DFT results

## InSe: monolayer InSe with 3 S added and 1 Se removed, structure 594dd7
DFT-r2SCAN results
energy relative to the initial configuration: 0.02 eV

## AlN: AlN with 3 H added, in charge state +1, structure a70455
DFT-r2SCAN results
energy relative to the initial configuration: -0.18 eV

## Si: silicon with 3 O and 1 Si added, structure 2a663f
PBEsol results
energy relative to the initial configuration: -1.83 eV

## Al2O3: α-Al2O3 with 3 H added, in charge state +1, structure d5c7b5
PBEsol results
energy relative to the initial configuration: -2.56 eV

## BN: monolayer hexagonal BN with 1 O added, and 2 B and 1 N removed, structure 28e399
PBEsol results
energy relative to the initial configuration: -0.80 eV

## GaAs: GaAs with 1 B and 2 H added, and 1 Ga removed, in charge state −2, structure 2eb997
PBEsol results
energy relative to the initial configuration: -0.26 eV

## HfO2: polar orthorhombic HfO2 with 5 H added, in charge state +1, structure 0f5d87
PBEsol results
energy relative to the initial configuration: 0.20 eV

## ZrO2: monoclinic ZrO2 with 1 Nb added, and 2 O and 1 Zr removed, in charge state +2, structure af058a
DFT-r2SCAN results
energy relative to the initial configuration: -0.41 eV

## TiN: the TiN(001) surface with 1 N, 1 O and 2 H added, structure 305dfd
PBEsol results
energy relative to the initial configuration: 1.06 eV

## MoSe2: monolayer MoSe2 with 1 F, 1 Mo and 1 O added, and 1 Se removed, structure 2d5a48
PBEsol results
energy relative to the initial configuration: -6.37 eV

## SiO2: α-quartz with 2 N, 1 P and 1 H added, and 1 O and 1 Si removed, in charge state +1, structure bc82d8
PBEsol results
energy relative to the initial configuration: -1.74 eV

## C: diamond with 3 C removed, in charge state −1, structure 73b1e7
PBEsol results
energy relative to the initial configuration: 0.00 eV